Formula & Case & Theory & Remark & Result \\
\hline
short-circuited TiN(111)/Al0.67Sc0.33N(0001)/TiN(111) capacitor with a wurtzite film and Ti-terminated electrodes & 8 cation planes thick, ordered alloy with zigzag chains of the rarer cation, rock-salt TiN strained to fit the film, single domain, with 1/3 F added for each outermost cation at its top interface, polarized away from the top interface & r2SCAN+rVV10 & the same calculation in HSE06 missed its lab check; the electrode is strained by up to 5.6%; an interface reacted; a band edge is near the Fermi level in r2SCAN+rVV10, so carriers may spill into the film & electron barrier height for polarization directed away from the interface 0.30 eV; electron Schottky barrier height with polarization pointing toward the interface 1.79 eV; p-type Schottky barrier with polarisation pointing away from the interface 3.00 eV; hole injection barrier at the electrode to which the polarization points 1.51 eV \\
Al–N(CH$_{3}$)$_{2}$ bond scission in adsorbed Al(N(CH$_{3}$)$_{2}$)2(EtCp) giving Al(N(CH$_{3}$)$_{2}$)(EtCp)* + N(CH$_{3}$)$_{2}$* on IrAl(110) with mixed Al/Ir termination & - & harmonic transition-state theory on optB88-vdW//rev-vdW-DF2 & the same calculation in rev-vdW-DF2 missed its lab check on barriers; an adsorbate's ring lies on the surface, and has nearly left its metal & log10 of the rate constant of the forward reaction in s⁻¹ at 200 °C 1.7; log10 of the rate constant of the forward reaction in s⁻¹ at 300 °C 3.7; log10 of the rate constant of the forward reaction in s⁻¹ at 400 °C 5.1; 300 °C reverse rate constant per site at unit coverages, log10(k/s⁻¹) 3.2 \\